When Cu₂Al [I4/mmm] (same cell size and shape as Au₂Al) is calculated with HSE06, the electronic density of states near the Fermi level (within about 0.2 eV) is 0.253 states/eV per atom and the Fermi-surface average of vF is 11.58 10⁵ m/s.
We ran PBEsol+U on LuAuF₆ [R3̄] and found that its electronic density of states near the Fermi level (within about 0.2 eV) is 0.807 states/eV per atom.
We ran AM05 on SrCoRuGe2 [I-4m2] and found that its electronic density of states near the Fermi level (within about 0.2 eV) is 0.511 states/eV per atom.
We ran r2SCAN+SOC on Ti₂VMoN₄ [P6̄m2] and found that its electronic density of states near the Fermi level (within about 0.2 eV) is 0.526 states/eV per atom.
When Ni3Si [Pm-3m] is calculated with r2SCAN+rVV10, the electronic density of states near the Fermi level (within about 0.2 eV) is 0.540 states/eV per atom and the Fermi-surface average of vF is 1.595 10⁵ m/s.
We ran r²SCAN on Ir₅RhSi₄ [C2/m] (biaxial ε∥ = +2.4%, (001) plane) and found that its electronic density of states near the Fermi level (within about 0.2 eV) is 0.221 states/eV per atom, its elastic strain energy is 25.36 meV per atom and its ⟨σ∥⟩ (tension positive) is 11.54 GPa.
We ran r²SCAN on epsilon-tantalum mononitride [P6̄2m] (biaxial ε∥ = +1.6%, (0001) plane) and found that its electronic density of states near the Fermi level (within about 0.2 eV) is 0.089 states/eV per atom and its ⟨σ∥⟩ (tension positive) is 10.88 GPa.
We ran AM05 on Sc₂ZnAl₃ [R3̄m] (biaxial ε∥ = +1.5%, (0001) plane) and found that its electronic density of states near the Fermi level (within about 0.2 eV) is 0.738 states/eV per atom, its elastic strain energy is 5.012 meV per atom and its ⟨σ∥⟩ (tension positive) is 3.060 GPa.
When SrAl5 [F-43m] (on the lattice of SrMg5) is calculated with HSE06 (remark: doubtful), the electronic density of states near the Fermi level (within about 0.2 eV) is 0.634 states/eV per atom.
When BeCu2SnTe4 [I-42m] is calculated with optB86b-vdW, the electronic density of states near the Fermi level (within about 0.2 eV) is 0.172 states/eV per atom.
We ran MVS on Mo₂Rh₃Ag₃ [Amm2] and found that its electronic density of states near the Fermi level (within about 0.2 eV) is 0.931 states/eV per atom.
When La₂Y₂PSbBi₂ [P2/m] (biaxial ε∥ = +1.2%, (100) plane) is calculated with r²SCAN, the electronic density of states near the Fermi level (within about 0.2 eV) is 0.110 states/eV per atom, the elastic strain energy is 2.722 meV per atom and the ⟨σ∥⟩ (tension positive) is 1.145 GPa.
When La₂AgC [R3̄m] (same cell size and shape as Y₂AgC) is calculated with r²SCAN, the electronic density of states near the Fermi level (within about 0.2 eV) is 0.698 states/eV per atom, the Fermi-surface average of vF is 3.100 10⁵ m/s, the direction-averaged Drude plasma frequency is 3.379 eV, the in-plane Drude plasma frequency is 3.870 eV, the Drude plasma frequency for light polarized along c is 2.073 eV and the directionally averaged resistivity–mean free path product is 16.78 10⁻¹⁶ Ω m².
We ran r²SCAN on LiCO₃ [R3̄c] and found that its electronic density of states near the Fermi level (within about 0.2 eV) is 0.584 states/eV per atom.
When LaNb₂Ru₃ [P4/mmm] is calculated with LDA (VWN), the electronic density of states near the Fermi level (within about 0.2 eV) is 0.688 states/eV per atom.
We ran LDA on In₄HgSeTe₂ [P2/m] (pressure: 2 GPa) and found that its electronic density of states near the Fermi level (within about 0.2 eV) is 0.397 states/eV per atom.